Computed values

formula, space group, theory, remark, result
Ag7Au2Al2, C2/m, r²SCAN, -, density of states at the Fermi energy 0.26 per eV per atom
Na2Sr2Zn, #139, r²SCAN, -, worst-axis resistivity scaling figure of merit ρ0 × λ 33.7 ×10⁻¹⁶ Ω m²
Ta2Co2Zn, P4/mbm, r²SCAN, -, Ta–Co nearest-neighbor distance 2.47 Å; Co–Zn nearest-neighbor distance 2.71 Å
Cu4Au3Al4, #139, r²SCAN, -, C_abs/V of a small sphere in water (400–700 nm) 16 μm²/μm³; C_abs/V of a small sphere in water (700–1350 nm) 3.3 μm²/μm³
BaCaAg2P2, P-3m1, r²SCAN, -, shear modulus G 37.3 GPa; Young's modulus E 93.2 GPa; Poisson's ratio ν 0.25; volumetric mass density 5.40 g/cc; hydrostatic bulk modulus 59.0 GPa; universal anisotropy index A^U 0.55
Sr6Pd5O15, C2, HSE06, -, calculated energy gap 2.55 eV
HfPt4Zn2In, #123, r²SCAN, -, Pt–In nearest-neighbor distance 2.76 Å; Pt–Zn nearest-neighbor distance 2.76 Å; Hf–Pt nearest-neighbor distance 2.78 Å
HfVIr, Imma, r²SCAN, -, calculated energy gap 0.00 eV
Y2GaGe, #38, r²SCAN, -, elastic stiffness constant C11 163 GPa; elastic stiffness constant C12 51.8 GPa; elastic stiffness constant C13 28.0 GPa; elastic stiffness constant C22 140 GPa; elastic stiffness constant C23 42.5 GPa; elastic stiffness constant C33 173 GPa
Sc4Rh2CuIn, #166, r²SCAN, -, hyperbolic spectral bandwidth Δ(ħω) 0.00 eV; mean interband ε″ (800–2500 nm) 30
Sr2Pd4ZnSn3, P-4m2, r²SCAN, -, EFG tensor eigenvalue Vzz for Sr -0.75 ×10²¹ V/m²; (Vxx − Vyy)/Vzz at the Sr site 0.32; Sr NQCC (absolute value) 5.54 MHz; position of the highest-frequency peak in the strontium NQR spectrum 0.915 MHz; EFG tensor eigenvalue Vzz for Zn 3.76 ×10²¹ V/m²; (Vxx − Vyy)/Vzz at the Zn site 0.00
BaAuPuTe3, Cmcm, r2SCAN+rVV10, -, effective density of states in the valence band at room temperature 7.5e+18 cm⁻³; energy offset ΔE to the next same-spin valence band 0.23 eV; energy spacing ΔE between the α- and β-spin valence-band tops 0.45 eV
V2Zn3, #139, r²SCAN, -, V 3d partial density of states at the Fermi level per eV per V atom 0.66; Zn 3d partial density of states at the Fermi level per eV per Zn atom 0.007
InPO4·H2O, #2, r²SCAN, -, P 3p PDOS per atom integrated over occupied states 1.0; occupied P 3p band centre relative to the VBM -4.69 eV; O 2p PDOS per atom integrated over occupied states 5.0; occupied O 2p band centre relative to the VBM -2.70 eV
Sr2Pd4Ge3Sb, #115, r²SCAN, -, "optical dielectric constant (real part, 633 nm) -9.1; absorptive part ε2 of the complex permittivity for 633 nm light 11"
Y2SnF8, #12, r2SCAN shifted to the HSE06 gap, -, direct-transition absorption onset at α = 1 × 10⁴ cm⁻¹ 5.40 eV; calculated onset–gap separation (E_onset − E_gap) 0.26 eV; direct-transition absorption onset at α = 10 × 10⁴ cm⁻¹ 5.43 eV; direct optical absorption coefficient α at λ = 589 nm 0.00 per μm; theoretical maximum power conversion efficiency of a 0.5 μm thick solar cell from direct absorption 0.0 %
ordered Zr0.5Ti0.5Se2, #12, r2SCAN+rVV10, -, heat of formation -1.42 eV/atom
Y3Pd2Zn4, C2/m, r²SCAN, -, elastic stiffness constant C44 21.7 GPa; elastic stiffness constant C55 24.7 GPa; elastic stiffness constant C66 26.7 GPa; elastic stiffness constant C15 -13.4 GPa; elastic stiffness constant C25 -11.5 GPa; elastic stiffness constant C35 -18.0 GPa
C24H20N6O2, P-1, r2SCAN+rVV10, -, average C Bader charge 0.31 e; average H Bader charge 0.14 e; average O Bader charge -1.23 e; average N Bader charge -1.31 e
ZrSnGe2O7, #5, r²SCAN, -, avg. Bader vol. (Zr) 10.5 Å³; avg. Bader vol. (Sn) 19.6 Å³; avg. Bader vol. (Ge) 7.7 Å³; avg. Bader vol. (O) 15.0 Å³
Rb3Pb2MnF9, #164, r2SCAN+U, -, CBM effective mass 0.98 m_e
MoFe3Pt4, #51, r²SCAN, -, avg. Bader vol. (Mo) 12.8 Å³; avg. Bader vol. (Fe) 10.2 Å³; avg. Bader vol. (Pt) 17.7 Å³
KNbB2O6, #31, r²SCAN, -, B–O nearest-neighbor distance 1.35 Å; Nb–O nearest-neighbor distance 1.79 Å; K–O nearest-neighbor distance 2.83 Å
RaPuO4(OH)·H2O, P-1, r²SCAN, -, energy above hull (E_hull) 2 meV per atom; cohesive energy per atom 4.66 eV/atom; volumetric mass density 6.35 g/cc; spin-orbit-corrected formation energy per atom -2.090 eV/atom
MgAl2GeN4, #121, r²SCAN, -, energy separation ΔE to the next valence band 0.00 eV
C14H10N4O6Zn, #2, r2SCAN+rVV10, -, hydrostatic pressure coefficient of the energy gap -58.1 meV/GPa; calculated bandgap volume deformation potential αV 0.75 eV; calculated direct-gap volume deformation potential aV 0.71 eV; hydrostatic bulk modulus 12.8 GPa
FePtO2, #166, r²SCAN, -, mean atomic spin moment of iron including its induced spin density 4.74 μ_B
La2AuTe, #63, r2SCAN+rVV10, -, worst-axis resistivity scaling figure of merit ρ0 × λ 39.0 ×10⁻¹⁶ Ω m²
Sc4ZnSnN2, P-6m2, r²SCAN, -, Sc 3d partial density of states at the Fermi level per eV per Sc atom 0.88; Zn 3d partial density of states at the Fermi level per eV per Zn atom 0.015; Sn 5s partial density of states at the Fermi level per eV per Sn atom 0.023; Sn 5p partial density of states at the Fermi level per eV per Sn atom 0.21; N 2p partial density of states at the Fermi level per eV per N atom 0.055
Sr2MgSbO6, #148, r²SCAN, -, EFG tensor eigenvalue Vzz for Sr 1.17 ×10²¹ V/m²; (Vxx − Vyy)/Vzz at the Sr site 0.01; Sr NQCC (absolute value) 8.60 MHz; position of the highest-frequency peak in the strontium NQR spectrum 1.43 MHz; EFG tensor eigenvalue Vzz for Mg 0.09 ×10²¹ V/m²; (Vxx − Vyy)/Vzz at the Mg site 0.01
BaNi6Al12, #166, r²SCAN, -, Ba 5p PDOS per atom integrated over occupied states 5.9; occupied Ba 5p band center relative to the Fermi level -13.91 eV; Ni 3d PDOS per atom integrated over occupied states 9.0; occupied Ni 3d band center relative to the Fermi level -2.74 eV; Al 3p PDOS per atom integrated over occupied states 2.3; occupied Al 3p band center relative to the Fermi level -4.05 eV
Ti2Ni, #227, r²SCAN, "metallic, and in good metals electrons carry most of the heat", Pugh ratio (K/G) 3.00; longitudinal acoustic velocity 6.15 km s⁻¹; vt 2.96 km s⁻¹; Debye sound velocity vD 3.32 km s⁻¹; Debye temperature TD 403 K; glass limit of κ_lat 1.1 W m-1 K-1